Computed values

RPBE+D3 run on rhombohedral ordered MgSi0.5Ge0.5O3 (R3) finished: computed band gap = 3.43 eV
HSE06 run on RbBr, film with its surfaces parallel to the (001) planes, about 10 Å thick finished: computed band gap = 5.42 eV